Q: What does ωB97X-D3(BJ) give for the gas-phase adduct of GaClF2 with HCl preceding protonolysis to GaCl2F and HF (singlet)?
A: The H–F distance (bond formed in the reaction) is 2.39 angstrom and the Mayer bond order (MBO) of the H–F bond created during the reaction is 0.00.

Task: estimate the ωB97X-D3(BJ) result for the gas-phase adduct of RhF6 with CH3SH preceding protonolysis to Rh(CH3S)F5 and HF (quartet).
Answer: H–F distance (bond formed in the reaction) 1.56 angstrom and Mayer bond order (MBO) of the H–F bond created during the reaction 0.12

Task: estimate the ωB97X-D3(BJ) result for the gas-phase adduct of Ta(CH3O)3F2 with CH3OH preceding protonolysis to Ta(CH3O)4F and HF (singlet).
Answer: H–F distance (bond formed in the reaction) 2.14 angstrom and Mayer bond order (MBO) of the H–F bond created during the reaction 0.00

Q: What does ωB97X-V give for the transition state for formation of WO(SiCl3)F3 and HF from WOF4 and SiHCl3 by homogeneous vapor-phase silylation (singlet path)?
A: The forming H–F bond length is 1.20 angstrom and the Mayer bond order of the incipient H···F bond is 0.37.

Task: estimate the ωB97X-D3(BJ) result for the pre-reactive complex in the gas-phase reaction of HfF4 with (CH3)3CNH2 forming Hf((CH3)3CNH)F3 and HF (singlet).
Answer: H–F distance (bond formed in the reaction) 2.53 angstrom and Mayer bond order (MBO) of the H–F bond created during the reaction 0.00